At the DFT-PBEsol level, CsKZn2Bi2 in P-3m1 shows an elastic tensor component C44 of 10.17 GPa, a Poisson's ratio ν_H in the Hill approximation of 0.244, a polycrystalline longitudinal sound velocity of 2.708 km s⁻¹, a transverse acoustic velocity v_T in polycrystalline form of 1.576 km s⁻¹ and a θ_D^el of 158.6 K.

At the SevenNet-l3i5 (machine-learned potential) level, HfNbZn6 in P4/mmm shows an elastic tensor component C44 of 56.57 GPa, a Poisson's ratio ν_H in the Hill approximation of 0.347, a polycrystalline longitudinal sound velocity of 4.468 km s⁻¹, a transverse acoustic velocity v_T in polycrystalline form of 2.160 km s⁻¹ and a θ_D^el of 287.3 K.

At the PET-OMat-S (machine-learned potential) level, HgCuSSe in P3m1 shows an elastic tensor component C44 of 10.08 GPa, a Poisson's ratio ν_H in the Hill approximation of 0.395, a polycrystalline longitudinal sound velocity of 3.335 km s⁻¹, a transverse acoustic velocity v_T in polycrystalline form of 1.391 km s⁻¹ and a θ_D^el of 163.3 K.

According to PET-OMat-S (machine-learned potential), InGa5P3Sb3 in P3m1 has an elastic tensor component C44 of 25.59 GPa, a Poisson's ratio ν_H in the Hill approximation of 0.268, a H_V (empirical estimate) of 4.210 GPa, a polycrystalline longitudinal sound velocity of 4.257 km s⁻¹, a transverse acoustic velocity v_T in polycrystalline form of 2.398 km s⁻¹ and a θ_D^el of 267.1 K.

At the EAM (force field) level, Ni2Cu7 in P-31m shows an elastic tensor component C44 of 50.55 GPa, a Poisson's ratio ν_H in the Hill approximation of 0.308, a polycrystalline longitudinal sound velocity of 4.877 km s⁻¹, a transverse acoustic velocity v_T in polycrystalline form of 2.570 km s⁻¹ and a θ_D^el of 377.6 K.

At the PET-OMat-S (machine-learned potential) level, Hg2Zn5S5Se2 in R3m shows an elastic tensor component C44 of 22.95 GPa, a Poisson's ratio ν_H in the Hill approximation of 0.309, a polycrystalline longitudinal sound velocity of 4.130 km s⁻¹, a transverse acoustic velocity v_T in polycrystalline form of 2.170 km s⁻¹ and a θ_D^el of 254.0 K.

At the EAM (force field) level, ZrPt6Cu in P4/mmm shows an elastic tensor component C44 of 47.52 GPa, a Poisson's ratio ν_H in the Hill approximation of 0.409, a polycrystalline longitudinal sound velocity of 3.769 km s⁻¹, a transverse acoustic velocity v_T in polycrystalline form of 1.479 km s⁻¹ and a θ_D^el of 200.3 K.

At the MACE-MPA-0 (machine-learned potential) level, W5AlN6 in P3m1 shows an elastic tensor component C44 of 56.16 GPa, a Poisson's ratio ν_H in the Hill approximation of 0.346, a polycrystalline longitudinal sound velocity of 4.855 km s⁻¹, a transverse acoustic velocity v_T in polycrystalline form of 2.354 km s⁻¹ and a θ_D^el of 347.8 K.

At the MACE-MPA-0 (machine-learned potential) level, Ti5Ru4Al in P4/mmm shows an elastic tensor component C44 of 79.05 GPa, a Poisson's ratio ν_H in the Hill approximation of 0.316, a polycrystalline longitudinal sound velocity of 6.181 km s⁻¹, a transverse acoustic velocity v_T in polycrystalline form of 3.205 km s⁻¹ and a θ_D^el of 434.4 K.

At the MACE-MPA-0 (machine-learned potential) level, Ta4VFe3 in I4/mmm shows an elastic tensor component C44 of 70.88 GPa, a Poisson's ratio ν_H in the Hill approximation of 0.344, a polycrystalline longitudinal sound velocity of 4.793 km s⁻¹, a transverse acoustic velocity v_T in polycrystalline form of 2.340 km s⁻¹ and a θ_D^el of 319.3 K.

According to MACE-MPA-0 (machine-learned potential), Mg3CdO4 in R-3m has an elastic tensor component C44 of 72.30 GPa, a Poisson's ratio ν_H in the Hill approximation of 0.259, a polycrystalline longitudinal sound velocity of 7.218 km s⁻¹, a transverse acoustic velocity v_T in polycrystalline form of 4.115 km s⁻¹ and a θ_D^el of 619.6 K.

At the PET-OMAD-S (machine-learned potential) level, Mg3Zn3Se4Te2 in P3m1 shows an elastic tensor component C44 of 12.76 GPa, a Poisson's ratio ν_H in the Hill approximation of 0.346, a polycrystalline longitudinal sound velocity of 3.986 km s⁻¹, a transverse acoustic velocity v_T in polycrystalline form of 1.935 km s⁻¹ and a θ_D^el of 217.8 K.

According to PET-MAD-S 1.6 (machine-learned potential), MgHgS2 in P3m1 has an elastic tensor component C44 of 14.22 GPa, a Poisson's ratio ν_H in the Hill approximation of 0.368, a polycrystalline longitudinal sound velocity of 3.968 km s⁻¹, a transverse acoustic velocity v_T in polycrystalline form of 1.815 km s⁻¹ and a θ_D^el of 209.9 K.

According to MACE-MPA-0 (machine-learned potential), LaPd6Pb in P4/mmm has an elastic tensor component C44 of 49.02 GPa, a Poisson's ratio ν_H in the Hill approximation of 0.342, a polycrystalline longitudinal sound velocity of 3.934 km s⁻¹, a transverse acoustic velocity v_T in polycrystalline form of 1.926 km s⁻¹ and a θ_D^el of 244.6 K.

According to MACE-MPA-0 (machine-learned potential), LaAsO3 in R3m has an elastic tensor component C44 of 5.75 GPa, a Poisson's ratio ν_H in the Hill approximation of 0.413, a polycrystalline longitudinal sound velocity of 3.796 km s⁻¹, a transverse acoustic velocity v_T in polycrystalline form of 1.464 km s⁻¹ and a θ_D^el of 178.9 K.

According to DFT-r2SCAN, TaTiW2 in Fm-3m has an elastic tensor component C44 of 62.08 GPa, a Poisson's ratio ν_H in the Hill approximation of 0.375, a polycrystalline longitudinal sound velocity of 4.528 km s⁻¹, a transverse acoustic velocity v_T in polycrystalline form of 2.022 km s⁻¹ and a θ_D^el of 267.2 K.